Q: What does GGA-PBEsol give for the neutral Li interstitial (Li_{i}) in InAl5N5P (#8) (36-atom cell)?
A: The density of states within about 0.4 eV of the Fermi energy is 0.107 states/eV per atom.

Task: estimate the r²SCAN result for a Nb-for-vanadium substitution (Nb_{V}) (site 2 of 3) in Ba5V5O14 (#164) (1 in 5).
Answer: a-axis length 5.831 Å, lattice constant c 12.02 Å, average distance from the dopant site to its 6 nearest neighbors 2.026 Å and per-atom volume change ΔV/V0 1.880 %

Task: estimate the r2SCAN+D3(BJ)-ATM result for a Ge-for-Ga substitution (Ge_{Ga}) (site 3 of 5) in Ga5Al2P3Sb4 (#8) (1 in 15).
Answer: calculated E_gap (HOMO-LUMO) 0.000 eV

Task: estimate the HSE result for the (010) face of Hf6CoPd2 (#38) (20.6 Å film) (remark: doubtful: it includes the strain energy of another functional's geometry).
Answer: surface energy per unit area 1.52 J/m^2

Q: What does r²SCAN give for a Pd-for-Cu substitution (Pd_{Cu}) in BaCu2Al3 (#191) (1 in 12)?
A: The density of states within about 0.4 eV of the Fermi energy is 0.358 states/eV per atom.

Q: What does HSEsol give for MgPdGa (P-62m)?
A: The density of states within about 0.2 eV of the Fermi energy is 0.281 states/eV per atom.

Task: estimate the optB88-vdW result for the (100) face of BaPdGe3 (#107) (4.5 Å film) (remark: doubtful: it includes the strain energy of another functional's geometry).
Answer: surface energy per unit area 0.77 J/m^2

Q: What does r2SCAN+D3(BJ) give for a Bi-for-As substitution (Bi_{As}) in diarsenic tritelluride (As2Te3) (#2) (1 in 18)?
A: The energy of substitution is -0.47 eV.